formula & symmetry & system & method & remark & result \\
\hline
gaseous TaI & - & - & PBE0-D3(BJ) & spin-orbit coupling is treated only roughly; a ground state's spin is unsure & energy of the quintet relative to the triplet -20.0 kJ/mol; E(BS singlet) − E(triplet) 27.3 kJ/mol \\
wurtzite AlN & P63mc & Al on N's site, in its lowest form at each charge & DD-r2SCAN & not checked against measurements & trace of the relaxation volume tensor for q = +1, E$_{F}$ at the VBM 17.8 Å^3; charge-state +1 relaxation volume, Fermi level pinned to the conduction band edge 24.8 Å^3; change in formation energy per unit tensile biaxial strain in the (001) plane for charge state +1 with the Fermi level at the valence band maximum -271 meV/%; formation energy change per unit tensile strain under [100] uniaxial stress, q = +1, E$_{F}$ at the valence band maximum -97 meV/% \\
breaking of the Si–N bond of Si(OH)$_{2}$-NH by a water molecule with the aid of H$_{3}$PO$_{4}$ in aqueous medium (silicon nitride modeled as the ring cluster Si(OH)$_{2}$NH(SiH$_{2}$NH)$_{3}$) & - & 3 additional explicit water molecules, 1 M etchant, associative mechanism & ωB97M-V/C-PCM//B3LYP-D4 & this method missed its lab check & ΔG of the reactant complex vs. separated reactants (25 °C) 38.4 kJ/mol; Gibbs energy of activation Δ‡G for TS1 measured from the isolated reactants (formation of the Si-O bond, 25 °C) 55.6 kJ/mol; relative free energy ΔG of the adduct IM1 at 25 °C (separated reactants taken as zero) 46.1 kJ/mol; ΔG of TS2 vs. separated reactants (H transfer, 25 °C) 65.2 kJ/mol; free energy of intermediate 2 (an adduct) with respect to the isolated reactants at 25 °C 44.2 kJ/mol; free energy of the third transition state (Si-N bond breaking) with respect to the isolated reactants at 25 °C 49.8 kJ/mol \\
dissociation of an isolated IrF$_{2}$Cl$_{2}$ molecule into IrF$_{2}$Cl and Cl⁻ upon capture of a free electron & - & - & ωB97M-V//ωB97X-D3(BJ) & not checked against measurements & 0 K thermochemical threshold energy -1.18 eV \\